Calculated properties

Q: What does r²SCAN give for the (110) facet of NbZrO4 in I41md (7.2 Å film)?
A: The mean nearest-neighbour distance is 1.946 Å, the slab thickness between the outermost nuclei is 6.908 Å and the minimum interatomic distance is 1.874 Å.

Q: What does r2SCAN+D3(BJ) give for Sb_{Sn} in SnCdCu2S3Se in Cm (1 in 4)?
A: The theoretical energy separation between the highest filled and lowest empty states is 0.000 eV.

Task: estimate the optB88-vdW result for Se_{O} (4-fold site) in Ni2La2O5 in C2/c (1 in 20) (remark: doubtful: the moment doesn't fit the electron count, so bands are partly filled on this k-mesh).
Answer: M_tot per cell 6.401 μB and highest spin magnetic moment among all atomic sites 1.255 μB

Q: What does r2SCAN+rVV10+SOC give for Va_{Al}^{0} in Al2HfMg in P4/mmm (32-atom cell)?
A: The DOS near EF (about ±0.4 eV) is 0.318 states/eV per atom.

Q: What does HSE06 give for Cr2W6V3 in C2/m (remark: doubtful: it includes the strain energy of another functional's geometry)?
A: The enthalpy of formation is 0.14 eV per atom.

Task: estimate the PBEsol result for the (010) surface of Mg3S2Se in Immm (13.2 Å film).
Answer: EA 3.05 eV

Q: What does HSE06 give for Ga_{Al} (site 3 of 5) in Al9PtMo2 in R3 (1 in 36) (remark: doubtful: the cells may differ in a second way, such as a distortion that only some of them made, so their differences needn't come from the stated change)?
A: The DOS near EF (about ±0.4 eV) is 0.275 states/eV per atom.

Task: estimate the PBEsol result for a thin (110)-oriented layer of RhMnTiGe (about 13 Å thick, with Pb for the outermost Ge).
Answer: mean nearest-neighbour distance 2.536 Å, distance between the outermost atomic planes 11.86 Å and minimum distance d_min from a substitution site to any atom in the rest of the slab 2.657 Å

Task: estimate the PBEsol result for the (100) facet of ZnSrO2 in Pnma (5.8 Å film).
Answer: ionization energy 5.13 eV

Q: What does PET-OMat-S (machine-learned potential) give for Pb2FeBiO6 in C2/m (remark: not the ground state; without LO-TO splitting)?
A: The top zone-centre optical mode is 557 cm-1.

Q: What does LDA give for the (10-11) facet of GaAg2Ca4 in R-3m (8.8 Å film) (remark: doubtful: it includes the strain energy of another functional's geometry)?
A: The specific surface energy is 0.91 J/m2.

Task: estimate the PBEsol result for I substituting for Te in Ir2AuTe4 in Fd-3m (1 in 32).
Answer: DOS near EF (about ±0.4 eV) 0.362 states/eV per atom